When a C atom (bonded to H, N and C; one of 2 alike) of intact adsorbed pyridine on hydroxylated m-HfO2(-111) surface with terminal OH, bridging OH and H2O coverages of 2.3, 2.3 and 2.3 nm⁻² (adsorbed at an areal density of 0.76/nm²) is calculated with r²SCAN+rVV10, the length of the C–H bond is 1.08 Å, the length of the C–N bond is 1.34 Å, the bond distance R(C–C) is 1.39 Å and the height relative to the topmost heavy atom of the surface before adsorption is 1.0 Å.

We ran r²SCAN+rVV10 on a C atom (in a molecule with no bond to the surface; bonded to 3 H and Si; one of 3 alike) of intact adsorbed SiMe3(OEt) on hydroxylated α-Al2O3(0001) surface with 15.3 bridging OH groups per nm² (adsorbed at an areal density of 0.73/nm²) and found that its length of the C–H bond is 1.09 Å, its length of the C–Si bond is 1.87 Å and its height relative to the topmost heavy atom of the surface before adsorption is 3.2 Å.

We ran r²SCAN+rVV10 on a C atom (in C6H7; bonded to 3 H and C) of reacted Pt(MeCp)Me3 (split into C3H9Pt (on Al) and C6H7 (on Al)) on bare (111)-oriented aluminum surface (adsorbed at an areal density of 0.91/nm²) (remark: other products may be lower) and found that its length of the C–H bond is 1.09 Å, its bond distance R(C–C) is 1.49 Å and its height relative to the topmost heavy atom of the surface before adsorption is 4.1 Å.

We ran r²SCAN+rVV10 on a C atom (in C2H5Zn; bonded to 2 H, C and Zn) of the adsorbed product of the step ZnEt2 → ZnEt* + Et* on clean InP(110) surface (adsorbed at an areal density of 0.68/nm²) (remark: the product may have lower forms) and found that its length of the C–H bond is 1.10 Å, its bond distance R(C–C) is 1.53 Å, its length of the C–Zn bond is 1.94 Å and its height relative to the topmost heavy atom of the surface before adsorption is 2.2 Å.

When a C atom (in C4H10AlO; bonded to H, O and 2 C) of the adsorbed product of the step O-H* + AlMe2(OiPr) → O-AlMe(OiPr)* + CH4 on am-Ta2O5 with a surface OH concentration of 4.7 per nm² (adsorbed at an areal density of 0.79/nm²) is calculated with r²SCAN+rVV10 (remark: one small patch, and a learned potential made the glass; the surface is metastable, as it has a lower form; the product may have lower forms), the length of the C–H bond is 1.10 Å, the length of the C–O bond is 1.43 Å, the bond distance R(C–C) is 1.52 Å and the height relative to the topmost heavy atom of the surface before adsorption is 1.5 Å.

We ran r²SCAN+rVV10 on a C atom (in C3H5O2; bonded to 3 H and C) of reacted EtCOOH (split into C3H5O2 (on Zr) and H (on O)) on bare, unpassivated (-111) surface of the monoclinic polymorph of ZrO2 (adsorbed at an areal density of 0.75/nm²) (remark: other products may be lower) and found that its length of the C–H bond is 1.09 Å, its bond distance R(C–C) is 1.52 Å and its height relative to the topmost heavy atom of the surface before adsorption is 2.9 Å.

We ran r²SCAN+rVV10 on a C atom (bonded to H and 2 C, and to Ru of the surface; one of 4 alike) of intact adsorbed NiCp2 on bare (0001)-oriented ruthenium surface (adsorbed at an areal density of 0.99/nm²) (remark: partly dissociated, with a bond stretched by over 18%) and found that its length of the C–H bond is 1.09 Å, its bond distance R(C–C) is 1.47 Å, its adsorbate–substrate bond distance d(C–Ru) is 2.19 Å and its height relative to the topmost heavy atom of the surface before adsorption is 2.2 Å.

We ran r²SCAN+rVV10 on a C atom (bonded to 2 H, C and Al, and to Ti of the surface) of intact adsorbed AlEt3 on pristine anatase TiO2(101) (adsorbed at an areal density of 0.86/nm²) (remark: at best metastable, as a reacted form is lower) and found that its length of the C–H bond is 1.10 Å, its bond distance R(C–C) is 1.54 Å, its length of the C–Al bond is 2.10 Å, its adsorbate–substrate bond distance d(C–Ti) is 2.46 Å and its height relative to the topmost heavy atom of the surface before adsorption is 1.7 Å.